Task: estimate the OFR2 result for ZrGeO4 [I-4m2].
Answer: E_form -2.5 eV per atom